Computed values

α-cristobalite SiO2(101) with 4.9 single silanols per nm², band of the Hf-N stretch of N bonded to two C and Hf (mixed with the rock of CH3 bonded to N; 2 modes per cell) at the reacting site after the step Hf-O-H* + Hf(NMe2)4 → Hf-O-Hf(NMe2)3* + HNMe2 (earlier: HfCl4 binds at O-H and loses Cl as HCl, then H2O replaces the grafted group's Cl with OH, releasing HCl (three times)), 1.6 nm² cell | rev-vdW-DF2 (remark: not checked against measurements; the product may have lower forms) | IR intensity per cell with the field normal to the surface: 74 km/mol